DFT results

Q: What does r²SCAN give for oxygen-vacancy–fluorine complex near the interface of an amorphous HfO2 film on amorphous SiO2 (5.5 Å from interface 1 on the amorphous SiO2 side) (remark: one site in one model; not checked against measurements)?
A: The binding energy (positive if bound) relative to a free F atom (charge +1 before and after) is 6.42 eV, the binding energy (positive if bound) relative to a free F atom (charge 0 before and after) is 2.85 eV, the binding energy (positive if bound) relative to a free F atom (Fermi level at the VBM of amorphous HfO2) is 5.28 eV, the binding energy (positive if bound) relative to a free F atom (Fermi level at mid-gap of amorphous HfO2) is 4.31 eV and the binding energy (positive if bound) relative to a free F atom (Fermi level at the CBM of amorphous HfO2) is 4.36 eV.

Task: estimate the HISS result for a V_As–F complex near the Al2O3/cation-terminated In0.5Ga0.5As(001) interface (2.0 Å inside In0.5Ga0.5As from interface 1, the cation-terminated top In0.5Ga0.5As (001) surface capped by Al2O3) (remark: one site in one model; not checked against measurements).
Answer: binding energy (positive if bound) relative to a free F atom (charge +2 before and after) 5.58 eV

Task: estimate the HSE06 result for the F-decorated V_O near the interface of SiO2 on Si0.75Ge0.25(001) strained to match Si (0.4 Å from interface 1 on the amorphous SiO2 side) (remark: one site in one model; not checked against measurements).
Answer: binding energy (positive if bound) relative to a free F atom (charge +1 before and after) 7.32 eV, binding energy (positive if bound) relative to a free F atom (Fermi level at the VBM of Si0.75Ge0.25) 4.56 eV and binding energy (positive if bound) relative to a free F atom (Fermi level at mid-gap of Si0.75Ge0.25) 4.10 eV

Q: What does HISS give for C substituting for O, with F added, near the a-HfO2/a-In2O3 interface (6.4 Å from interface 1 on the amorphous In2O3 side) (remark: one site in one model; includes a wider rearrangement of the stack; a lower state of another sort isn't counted; an unsure charge correction; its depth differs with its charge; not checked against measurements)?
A: The binding energy (positive if bound) relative to a free F atom (Fermi level at the VBM of amorphous In2O3) is 1.70 eV, the binding energy (positive if bound) relative to a free F atom (Fermi level at mid-gap of amorphous In2O3) is 3.18 eV and the binding energy (positive if bound) relative to a free F atom (Fermi level at the CBM of amorphous In2O3) is 4.66 eV.